Computed values

[PBE+D3(BJ)] Pt2SSe2Te (P3m1) (remark: without LO-TO splitting): highest optical phonon frequency at Γ = 278 cm-1
[MACE-MPA-0 (machine-learned potential)] NbReGe4 (C2/m) (remark: without LO-TO splitting): highest optical phonon frequency at Γ = 214 cm-1
[PET-OMat-S (machine-learned potential)] PbCdSSe (P6_3mc) (remark: without LO-TO splitting): highest optical phonon frequency at Γ = 207 cm-1
[EAM (force field)] CoPtNi (P4/nmm) (remark: without LO-TO splitting): highest optical phonon frequency at Γ = 283 cm-1
[PET-MAD-S 1.6 (machine-learned potential)] TiIrSi2 (P2_1/m) (remark: without LO-TO splitting): highest optical phonon frequency at Γ = 446 cm-1
[PET-OMAD-S+D3(BJ) (machine-learned potential)] ordered In0.2Al0.8P (R3m) (remark: without LO-TO splitting): highest optical phonon frequency at Γ = 475 cm-1
[PET-OMat-S (machine-learned potential)] TiVSi4 (F222) (remark: without LO-TO splitting): highest optical phonon frequency at Γ = 455 cm-1
[PBE+D3(BJ)] CdHgPCl (R3m) (remark: without LO-TO splitting): highest optical phonon frequency at Γ = 288 cm-1
[PBE+D3(BJ)] PtS2 (P-3m1), isolated sheet, layer count 2 (remark: without LO-TO splitting): highest optical phonon frequency at Γ = 338 cm-1
[PBEsol] Mg2Hg2ZnTe5 (Cm) (remark: without LO-TO splitting): highest optical phonon frequency at Γ = 261 cm-1
[PET-OMAD-S+D3(BJ) (machine-learned potential)] BiSb3Se2Te4 (Pm) (remark: without LO-TO splitting): highest optical phonon frequency at Γ = 172 cm-1
[PET-MAD-S 1.6 (machine-learned potential)] Cr2CO (P-6m2) (remark: without LO-TO splitting): highest optical phonon frequency at Γ = 617 cm-1
[PBE] Li2TaNbO6 (R-3) (remark: without LO-TO splitting): highest optical phonon frequency at Γ = 868 cm-1
[PBE] TiIrO4 (Cmmm) (remark: without LO-TO splitting): highest optical phonon frequency at Γ = 743 cm-1
[PBEsol] ordered RuGa0.5Al0.5 (P4/mmm) (remark: without LO-TO splitting): highest optical phonon frequency at Γ = 327 cm-1
[rigid-ion Morse (force field)] Sr2ZrSnO6 (I4/m) (remark: without LO-TO splitting): highest optical phonon frequency at Γ = 903 cm-1
[SevenNet-0 (machine-learned potential)] Sb2SSeTe (P2_1/m) (remark: without LO-TO splitting): highest optical phonon frequency at Γ = 231 cm-1
[MACE-MPA-0 (machine-learned potential)] MnVO4 (P2_1/c) (remark: without LO-TO splitting): highest optical phonon frequency at Γ = 751 cm-1
[PET-MAD-S 1.6 (machine-learned potential)] Cs2HfS3 (P2_1/m) (remark: without LO-TO splitting): highest optical phonon frequency at Γ = 358 cm-1
[PBE] MnCo3 (Pmmm) (remark: without LO-TO splitting): highest optical phonon frequency at Γ = 247 cm-1
[PBE+D3(BJ)] InGaSe2 (P-3m1) (remark: without LO-TO splitting): highest optical phonon frequency at Γ = 264 cm-1
[MACE-MPA-0 (machine-learned potential)] CoNiB (Ima2) (remark: without LO-TO splitting): highest optical phonon frequency at Γ = 487 cm-1
[PET-OMAD-S (machine-learned potential)] Si5CGe4 (R3m) (remark: without LO-TO splitting): highest optical phonon frequency at Γ = 631 cm-1
[PET-OMat-S (machine-learned potential)] YSc2InN4 (I-4m2) (remark: without LO-TO splitting): highest optical phonon frequency at Γ = 496 cm-1
[PET-OMat-S (machine-learned potential)] Al2AsSb (P3m1) (remark: without LO-TO splitting): highest optical phonon frequency at Γ = 343 cm-1
[PET-OMAD-S (machine-learned potential)] PtPdSi2 (Pmn2_1) (remark: without LO-TO splitting): highest optical phonon frequency at Γ = 396 cm-1
[SevenNet-l3i5 (machine-learned potential)] Ca3GaAl2Sb (Imm2) (remark: without LO-TO splitting): highest optical phonon frequency at Γ = 347 cm-1
[PBEsol] Ti2SiGe (P21/m) (remark: without LO-TO splitting): highest optical phonon frequency at Γ = 455 cm-1
[PET-OMAD-S (machine-learned potential)] MgHgZn3S5 (R3m) (remark: without LO-TO splitting): highest optical phonon frequency at Γ = 392 cm-1
[MACE-MPA-0 (machine-learned potential)] TiWAl6 (C2/m) (remark: without LO-TO splitting): highest optical phonon frequency at Γ = 350 cm-1
[PBEsol] K2MgH2F2 (I4/mmm) (remark: without LO-TO splitting): highest optical phonon frequency at Γ = 1056 cm-1
[MACE-MPA-0 (machine-learned potential)] NbW2Mo2 (C2/m) (remark: without LO-TO splitting): highest optical phonon frequency at Γ = 245 cm-1